DFT results

DFT (r2SCAN) run on Zr2CuP (P21/m) finished: ρ_calc = 6.73 g/cm3, E_compound − E_competing phases = -13 meV atom⁻¹, cohesion energy = 5.60 eV/atom, D(E_F) = 0.64 per eV per atom
r2SCAN+U run on SrFe₂O₄ (F4̄3m, No. 216) finished: ρ_calc = 2.98 g/cm3, E_compound − E_competing phases = 448 meV atom⁻¹
DFT (r2SCAN) run on Zn₄MnSe₅ (Cm, No. 8) finished: ρ_calc = 5.09 g/cm3, E_compound − E_competing phases = 7 meV atom⁻¹, cohesion energy = 3.04 eV/atom [observed: Zn0.8Mn0.2Se (alloy, wurtzite, P63mc): density = 5.0685 g/cm³ (X-ray density, X-ray diffraction)]
DFT (r2SCAN) run on ZrRh₇ (Fm3̄m, No. 225) finished: ρ_calc = 11.69 g/cm3, E_compound − E_competing phases = 4 meV atom⁻¹, cohesion energy = 5.84 eV/atom, D(E_F) = 0.86 per eV per atom
DFT (r2SCAN) run on Ti₂Ag (I4/mmm, No. 139) finished: ρ_calc = 6.59 g/cm3, E_compound − E_competing phases = 22 meV atom⁻¹, cohesion energy = 4.10 eV/atom, D(E_F) = 0.81 per eV per atom
DFT (r2SCAN) run on CsBeAlP₂ (I4̄m2, No. 119) finished: ρ_calc = 3.39 g/cm3, E_compound − E_competing phases = -15 meV atom⁻¹, cohesion energy = 3.64 eV/atom
DFT (r2SCAN) run on CsBiF6 (F-43m) finished: ρ_calc = 3.75 g/cm3, E_compound − E_competing phases = 55 meV atom⁻¹, cohesion energy = 3.39 eV/atom
r2SCAN+U run on Fe3VO6 (Pna21) finished: ρ_calc = 4.89 g/cm3
r2SCAN+rVV10 run on PrHfAs (P4/nmm, No. 129) finished: ρ_calc = 9.25 g/cm3, E_compound − E_competing phases = 137 meV atom⁻¹, D(E_F) = 0.62 per eV per atom
DFT-PBE run on Bi2TeO6 (P21/c) finished: ρ_calc = 8.49 g/cm3, cohesion energy = 4.03 eV/atom
DFT-PBE run on Be₄OF₆ (R3, No. 146) finished: ρ_calc = 2.60 g/cm3, E_compound − E_competing phases = 72 meV atom⁻¹, cohesion energy = 5.36 eV/atom
DFT (r2SCAN) run on Zr₄CdAl₂ (Cmmm, No. 65) finished: ρ_calc = 6.22 g/cm3, E_compound − E_competing phases = 5 meV atom⁻¹, cohesion energy = 4.81 eV/atom, D(E_F) = 0.61 per eV per atom
DFT-PBE run on BaCl (Fm3̄m, No. 225) finished: ρ_calc = 4.42 g/cm3, E_compound − E_competing phases = 168 meV atom⁻¹, cohesion energy = 3.46 eV/atom, D(E_F) = 0.69 per eV per atom
DFT-PBE run on PtIrF₈ (C2, No. 5) finished: ρ_calc = 6.46 g/cm3, E_compound − E_competing phases = 54 meV atom⁻¹, cohesion energy = 3.52 eV/atom, D(E_F) = 0.54 per eV per atom
DFT (r2SCAN) run on Zr₄Cd₂In (Cmmm, No. 65) finished: ρ_calc = 7.66 g/cm3, E_compound − E_competing phases = 18 meV atom⁻¹, cohesion energy = 4.11 eV/atom, D(E_F) = 0.94 per eV per atom
DFT-PBEsol run on L12 ScGa3 (Pm-3m) finished: ρ_calc = 6.37 g/cm3, D(E_F) = 0.45 per eV per atom
DFT (r2SCAN) run on Lu6Cu2Sn (Immm) finished: ρ_calc = 9.90 g/cm3, E_compound − E_competing phases = 33 meV atom⁻¹, cohesion energy = 4.43 eV/atom, D(E_F) = 0.55 per eV per atom
r2SCAN+U run on BeCr2TiO6 (R3) finished: ρ_calc = 4.47 g/cm3
r2SCAN+rVV10 run on MgSO₃·5H₂O (P1, No. 1), spin-paired calculation finished: ρ_calc = 1.86 g/cm3, cohesion energy = 3.86 eV/atom
DFT (r2SCAN) run on Li₂RuNbO₆ (R3, No. 146) finished: ρ_calc = 4.96 g/cm3, cohesion energy = 5.40 eV/atom
r2SCAN+rVV10 run on Li2Ge2O5 (Ccc2) finished: ρ_calc = 3.57 g/cm3, E_compound − E_competing phases = 60 meV atom⁻¹, cohesion energy = 4.88 eV/atom
DFT-PBE run on YRhGa (Pnma) finished: ρ_calc = 7.55 g/cm3, cohesion energy = 5.06 eV/atom, D(E_F) = 0.62 per eV per atom
DFT (r2SCAN) run on KCu₂NbS₄ (P2, No. 3) finished: ρ_calc = 3.18 g/cm3, E_compound − E_competing phases = 7 meV atom⁻¹, cohesion energy = 4.35 eV/atom
r2SCAN+rVV10 run on LiBaAs (P6̄m2, No. 187) finished: ρ_calc = 4.52 g/cm3, E_compound − E_competing phases = 44 meV atom⁻¹, cohesion energy = 3.45 eV/atom